DFT results

We ran HSE06 on AgAuCaSr (F$\bar{4}$3m) and found that its electronic DOS in a window of about ±0.2 eV centered on the Fermi energy is 0.602 states/eV per atom and its mean Fermi speed is 7.228 10⁵ m/s.
We ran r²SCAN on AgAu$_2$RhSc$_4$ (R$\bar{3}$m) and found that its electronic DOS in a window of about ±0.2 eV centered on the Fermi energy is 0.676 states/eV per atom.
When a film with its surfaces parallel to the (001) planes of RhNb (about 11 Å thick, with V for the outermost Nb) is calculated with HISS, the electronic DOS in a window of about ±0.2 eV centered on the Fermi energy is 0.445 states/eV per atom, the spin polarization around the Fermi energy is 12.76 % and the maximum atom-resolved spin moment is 2.431 μB.
When Ag3In (P63/mmc) is calculated with PBEsol, the electronic DOS in a window of about ±0.2 eV centered on the Fermi energy is 0.297 states/eV per atom.
When the ordered Zr$_2$Ge$_{0.5}$Si$_{0.5}$(101) surface (P4/mcc) (6.2 Å film) is calculated with PBEsol, the electronic DOS in a window of about ±0.2 eV centered on the Fermi energy is 1.037 states/eV per atom.
We ran r²SCAN on the Ni$_5$Rh$_4$Cr$_4$(110) surface (I4/m) (19.4 Å film) and found that its electronic DOS in a window of about ±0.2 eV centered on the Fermi energy is 1.024 states/eV per atom, its spin polarization around the Fermi energy is 36.89 % and its maximum atom-resolved spin moment is 3.204 μB.
We ran r²SCAN on the NbZrHf$_2$N$_4$(100) surface (I$\bar{4}$m2) (6.7 Å film) and found that its electronic DOS in a window of about ±0.2 eV centered on the Fermi energy is 0.429 states/eV per atom.
When the (110) surface of V2WFe (Fm-3m) (4.2 Å film) is calculated with HSE06, the electronic DOS in a window of about ±0.2 eV centered on the Fermi energy is 0.782 states/eV per atom.
When the Zn$_2$PtTi$_5$(100) surface (I4/mmm) (3.8 Å film) is calculated with HSE06, the electronic DOS in a window of about ±0.2 eV centered on the Fermi energy is 0.998 states/eV per atom.
When the (110) surface of HfMoN (P4/nmm) (9.0 Å film) is calculated with HSE06, the electronic DOS in a window of about ±0.2 eV centered on the Fermi energy is 0.221 states/eV per atom.
When the AuPdV(110) surface (I4mm) (5.8 Å film) is calculated with PBEsol, the electronic DOS in a window of about ±0.2 eV centered on the Fermi energy is 0.897 states/eV per atom.
We ran PBEsol on the AlCu$_2$Ba(10$\bar{1}$0) surface (R$\bar{3}$m) (7.4 Å film) (remark: doubtful) and found that its electronic DOS in a window of about ±0.2 eV centered on the Fermi energy is 0.550 states/eV per atom.